First-principles data

bare Ta(110), surface Ta atom (bonded to 10 Ta, and to 5 C of the adsorbate; level with the adsorbate-free surface's top heavy atom) beside intact adsorbed HfCp(NMe2)3, coverage 0.81 per nm² / RPBE ΔSCF on r²SCAN+rVV10 geometries (remark: its lab check passed, but had no case like this; partly dissociated, with a bond stretched by over 18%) / Ta 4f7/2 core-level binding energy (CLBE, Fermi-level reference, aligned to one measured peak) 22.09 eV / Ta 4f7/2 BE shift from the substrate signal 0.52 eV
bare θ-TaN(0001), ending in Ta, surface Ta atom (bonded to H and 3 N, and to C of the adsorbate; level with the adsorbate-free surface's top heavy atom) beside reacted SiMe3(NMe2) (split into C4H12NSi (on Ta), CH2 (on Ta) and H (on Ta)), surface coverage 1.12 nm⁻² / RPBE ΔSCF on r²SCAN+rVV10 geometries (remark: its lab check passed, but had no case like this; the surface is metastable, as it has a lower form; its calibration, in a metal, may not carry over; other products may be lower) / Ta 4f7/2 core-level binding energy (CLBE, Fermi-level reference, aligned to one measured peak) 22.75 eV
pristine p(2×2)-reconstructed Si(100) with buckled dimers, Ta atom (bonded to 4 N, and to Si of the surface) of intact adsorbed Ta(NtBu)(NEt2)3, surface coverage 0.42 nm⁻² / r²SCAN ΔSCF on r²SCAN+rVV10 geometries (remark: its lab check passed, but had no case like this; its calibration, in a metal, may not carry over; at best metastable, as a reacted form is lower; less sure, as electrons probably drifted into a level that the hole pulls down; less sure for a transition metal in a compound) / Ta 4f7/2 core ionization energy (relative to the vacuum level of the surface with no adsorbate, calibrated using one experimental peak) 29.61 eV